Calculated properties

r²SCAN predicts that orthorhombic Ba4PdPt3 (Pmm2) has a DOS at the Fermi level (SOC included) of 0.09 per eV per atom. r²SCAN predicts that tetragonal YAuO (P4/nmm) has a DOS at the Fermi level (SOC included) of 0.03 per eV per atom. r²SCAN predicts that orthorhombic Ba6Ir2In (Immm) has a DOS at the Fermi level (SOC included) of 0.55 per eV per atom. r2SCAN+rVV10 predicts that monoclinic La6IrP2Se3 (C2/m) has a DOS at the Fermi level (SOC included) of 0.46 per eV per atom. r²SCAN gives hexagonal TaNb2AlB8 (P6/mmm) a DOS at the Fermi level (SOC included) of 0.25 per eV per atom and a binding energy per atom relative to free atoms (SOC included) of 6.67 eV/atom. r²SCAN predicts that cubic ScPtZnAl (F-43m) has a DOS at the Fermi level (SOC included) of 0.41 per eV per atom and a binding energy per atom relative to free atoms (SOC included) of 4.40 eV/atom. r²SCAN predicts that hexagonal ScWB4 (P6/mmm) has a DOS at the Fermi level (SOC included) of 0.27 per eV per atom and a binding energy per atom relative to free atoms (SOC included) of 6.68 eV/atom. r2SCAN+rVV10 gives trigonal CaHf8S16 (P-3m1) a DOS at the Fermi level (SOC included) of 0.34 per eV per atom and a binding energy per atom relative to free atoms (SOC included) of 5.92 eV/atom. r2SCAN+rVV10 gives Tl2MnV2Te6 (C2/m) a DOS at the Fermi level (SOC included) of 0.41 per eV per atom. r²SCAN gives orthorhombic CaMg4Ir (Pmma) a DOS at the Fermi level (SOC included) of 0.49 per eV per atom and a binding energy per atom relative to free atoms (SOC included) of 2.81 eV/atom. r²SCAN predicts that Pt5HgP (P4/mmm) has a DOS at the Fermi level (SOC included) of 0.41 per eV per atom. r²SCAN predicts that trigonal CaAgAu2Ga2 (P-3m1) has a DOS at the Fermi level (SOC included) of 0.31 per eV per atom.